B$_2$Cu$_2$S$_3$Se (C2), +2% biaxial (001) strain at constant perpendicular cell length by r²SCAN => mean distance to the nearest neighbour 2.067 Å, shortest distance from Cu to its first shell of neighbours 2.279 Å, longest distance from Cu to its first shell of neighbours 2.409 Å
Al$_5$Ge$_3$ (P1), in the unit cell of Si$_5$Ge$_3$ by GGA-PBEsol => mean distance to the nearest neighbour 2.806 Å, mean distance from the Al site to its 4 nearest neighbours 2.857 Å
ordered In$_{0.5}$Al$_{0.5}$Bi (R3m), in the unit cell of InAlSb$_2$ by r²SCAN => mean distance to the nearest neighbour 2.730 Å, mean distance from the Bi site to its 4 nearest neighbours 2.758 Å
In5Ga2Sb3As4 (R3m), -3.6% uniaxial strain along [0001], other dimensions held by r²SCAN => mean distance to the nearest neighbour 2.596 Å, shortest distance from In to its first shell of neighbours 2.587 Å, longest distance from In to its first shell of neighbours 2.768 Å
Mo$_6$Ta (R$\bar{3}$m), +2% biaxial (0001) strain at constant perpendicular cell length by r²SCAN => mean distance to the nearest neighbour 2.721 Å, shortest distance from Ta to its first shell of neighbours 2.771 Å, longest distance from Ta to its first shell of neighbours 2.803 Å
GaNi$_2$Ta (P4/mmm), in the unit cell of VNi$_2$Ga by r²SCAN => mean distance to the nearest neighbour 2.463 Å, mean distance from the Ta site to its 12 nearest neighbours 2.638 Å
Ba4C3F (Pm-3m), on the lattice of Ba4O3F by r²SCAN => mean distance to the nearest neighbour 2.764 Å, mean distance from the C site to its 6 nearest neighbours 2.764 Å
AgCd$_2$InO$_4$ (I$\bar{4}$2m), in the unit cell of AgZn$_2$InO$_4$ by r²SCAN => mean distance to the nearest neighbour 2.029 Å, mean distance from the Cd site to its 4 nearest neighbours 2.077 Å
CdS$_2$Sn (R$\bar{3}$m), in the unit cell of SnHgS$_2$ by r²SCAN => mean distance to the nearest neighbour 2.855 Å, mean distance from the Cd site to its 12 nearest neighbours 3.694 Å
SnSi3 (Cmcm), on the lattice of GeSi3 by r²SCAN => mean distance to the nearest neighbour 2.312 Å, mean distance from the Sn site to its 4 nearest neighbours 2.477 Å
Cl$_6$Pb$_2$RbTl (R3), in the unit cell of KTlPb$_2$Cl$_6$ by HSE06 => mean distance to the nearest neighbour 2.944 Å, mean distance from the Rb site to its 6 nearest neighbours 3.341 Å
Ba2RuAlO6 (Fm-3m), +1.5% shear strain between [110] and [001] by HSE06 (remark: not the ground state) => mean distance to the nearest neighbour 2.126 Å, shortest distance from Ba to its first shell of neighbours 2.766 Å, longest distance from Ba to its first shell of neighbours 2.796 Å
AuBa$_2$Sb (P4/mmm), in the unit cell of Sr$_2$AuSb by GGA-PBEsol => mean distance to the nearest neighbour 3.362 Å, mean distance from the Ba site to its 8 nearest neighbours 3.362 Å
CuLuPdSn (F$\bar{4}$3m), in the unit cell of ScPdCuSn by r²SCAN => mean distance to the nearest neighbour 2.799 Å, mean distance from the Lu site to its 8 nearest neighbours 2.799 Å
GaIn$_4$P$_3$Sb$_2$ (R3m), +1.6% biaxial (11$\bar{2}$0) strain at constant perpendicular cell length by r²SCAN => mean distance to the nearest neighbour 2.616 Å, shortest distance from Sb to its first shell of neighbours 2.686 Å, longest distance from Sb to its first shell of neighbours 2.863 Å
AlHf$_2$Nb (P4/mmm), in the unit cell of Hf$_2$ZrAl by r²SCAN => mean distance to the nearest neighbour 3.068 Å, mean distance from the Nb site to its 12 nearest neighbours 3.069 Å
F$_6$InSb (C2/m), shear strain of +0.75% between the [100] and [010] directions by r²SCAN => mean distance to the nearest neighbour 2.097 Å, shortest distance from Sb to its first shell of neighbours 2.190 Å, longest distance from Sb to its first shell of neighbours 2.198 Å
BaCdCu$_2$Zn (I$\bar{4}$m2), in the unit cell of BaCdAu$_2$Zn by r²SCAN => mean distance to the nearest neighbour 2.883 Å, mean distance from the Cu site to its 5 nearest neighbours 2.777 Å
AsCuS (P$\bar{3}$m1), -2.4% biaxial (10$\bar{1}$0) strain at constant perpendicular cell length by r²SCAN => mean distance to the nearest neighbour 2.223 Å, shortest distance from S to its first shell of neighbours 2.139 Å, longest distance from S to its first shell of neighbours 2.227 Å
Au$_3$SSe$_3$Ta (R3m), in the unit cell of Ag$_3$TaSSe$_3$ by r²SCAN => mean distance to the nearest neighbour 2.467 Å, mean distance from the Au site to its 4 nearest neighbours 2.616 Å
Ag$_2$Al$_2$La (I4/mmm), in the unit cell of LaAg$_2$Sn$_2$ by r²SCAN => mean distance to the nearest neighbour 2.911 Å, mean distance from the Al site to its 5 nearest neighbours 2.772 Å
CdSeTe$_3$Zn$_3$ (Pmm2), in the unit cell of MgZn$_3$SeTe$_3$ by r²SCAN => mean distance to the nearest neighbour 2.566 Å, mean distance from the Cd site to its 4 nearest neighbours 2.724 Å
O$_2$Si (P2$_1$/c), -2.4% biaxial (001) strain at constant perpendicular cell length by r²SCAN => mean distance to the nearest neighbour 1.611 Å, shortest distance from Si to its first shell of neighbours 1.610 Å, longest distance from Si to its first shell of neighbours 1.615 Å
GaVZr (I4/mmm), in the unit cell of ZrVSn by r²SCAN => mean distance to the nearest neighbour 2.784 Å, mean distance from the Ga site to its 9 nearest neighbours 2.834 Å